{"formula": "MgMnRh2", "sg": "P4/mmm", "xc": "DFT (r2SCAN)", "mean net atomic charge of Mg from Bader analysis [e]": 1.58, "mean net atomic charge of Mn from Bader analysis [e]": 0.82, "mean net atomic charge of Rh from Bader analysis [e]": -1.20}
{"formula": "C24H34O6", "sg": "C2", "xc": "r²SCAN+rVV10", "mean net atomic charge of C from Bader analysis [e]": 0.24, "mean net atomic charge of H from Bader analysis [e]": 0.03, "mean net atomic charge of O from Bader analysis [e]": -1.15}
{"formula": "Sc2CuAl", "sg": "Amm2", "xc": "DFT (r2SCAN)", "mean net atomic charge of Sc from Bader analysis [e]": 1.40, "mean net atomic charge of Cu from Bader analysis [e]": -1.83, "mean net atomic charge of Al from Bader analysis [e]": -0.97}
{"formula": "AcAg2", "sg": "P6/mmm", "xc": "DFT (r2SCAN)", "mean net atomic charge of Ac from Bader analysis [e]": 1.64, "mean net atomic charge of Ag from Bader analysis [e]": -0.82}
{"formula": "Mn2OF3", "sg": "C2/m", "xc": "r²SCAN+U", "mean net atomic charge of Mn from Bader analysis [e]": 1.79, "mean net atomic charge of O from Bader analysis [e]": -1.17, "mean net atomic charge of F from Bader analysis [e]": -0.80}
{"formula": "Fe2Rh3Ir5", "sg": "C2/m", "xc": "DFT (r2SCAN)", "mean net atomic charge of Fe from Bader analysis [e]": 0.76, "mean net atomic charge of Rh from Bader analysis [e]": -0.07, "mean net atomic charge of Ir from Bader analysis [e]": -0.26}
{"formula": "Ni21In2P6", "sg": "Fm-3m", "xc": "DFT (r2SCAN)", "mean net atomic charge of Ni from Bader analysis [e]": 0.05, "mean net atomic charge of In from Bader analysis [e]": 0.66, "mean net atomic charge of P from Bader analysis [e]": -0.39}
{"formula": "HfInH", "sg": "P-6m2", "xc": "DFT (r2SCAN)", "mean net atomic charge of Hf from Bader analysis [e]": 1.45, "mean net atomic charge of In from Bader analysis [e]": -0.71, "mean net atomic charge of H from Bader analysis [e]": -0.74}
{"formula": "Cs2AmCl4", "sg": "I4/mmm", "xc": "r²SCAN+rVV10", "mean net atomic charge of Cs from Bader analysis [e]": 0.88, "mean net atomic charge of Am from Bader analysis [e]": 1.54, "mean net atomic charge of Cl from Bader analysis [e]": -0.82}
{"formula": "C13H13Cl2NO", "sg": "P21", "xc": "r²SCAN+rVV10", "mean net atomic charge of C from Bader analysis [e]": 0.09, "mean net atomic charge of H from Bader analysis [e]": 0.05, "mean net atomic charge of O from Bader analysis [e]": -0.73, "mean net atomic charge of N from Bader analysis [e]": -0.55, "mean net atomic charge of Cl from Bader analysis [e]": -0.24}
{"formula": "RhPdAl2", "sg": "P4/mmm", "xc": "DFT (r2SCAN)", "mean net atomic charge of Rh from Bader analysis [e]": -2.16, "mean net atomic charge of Pd from Bader analysis [e]": -1.76, "mean net atomic charge of Al from Bader analysis [e]": 1.96}
{"formula": "NH4AgMoSe4", "sg": "P1", "xc": "r²SCAN+rVV10", "mean net atomic charge of Ag from Bader analysis [e]": 0.26, "mean net atomic charge of Mo from Bader analysis [e]": 1.27, "mean net atomic charge of N from Bader analysis [e]": -1.14, "mean net atomic charge of H from Bader analysis [e]": 0.48, "mean net atomic charge of Se from Bader analysis [e]": -0.58}
{"formula": "Ta2RuAu", "sg": "I4/mmm", "xc": "DFT (r2SCAN)", "mean net atomic charge of Ta from Bader analysis [e]": 1.04, "mean net atomic charge of Ru from Bader analysis [e]": -0.80, "mean net atomic charge of Au from Bader analysis [e]": -1.29}
{"formula": "argyrodite-type Ag7AsS6", "xc": "DFT (r2SCAN)", "mean net atomic charge of Ag from Bader analysis [e]": 0.40, "mean net atomic charge of As from Bader analysis [e]": 1.17, "mean net atomic charge of S from Bader analysis [e]": -0.66}
{"formula": "Ca3Ge2Si2", "sg": "C2/m", "xc": "DFT (r2SCAN)", "mean net atomic charge of Ca from Bader analysis [e]": 1.36, "mean net atomic charge of Ge from Bader analysis [e]": -1.26, "mean net atomic charge of Si from Bader analysis [e]": -0.78}
{"formula": "MgTiCu2", "sg": "Fm-3m", "xc": "DFT (r2SCAN)", "mean net atomic charge of Mg from Bader analysis [e]": 1.57, "mean net atomic charge of Ti from Bader analysis [e]": 1.26, "mean net atomic charge of Cu from Bader analysis [e]": -1.41}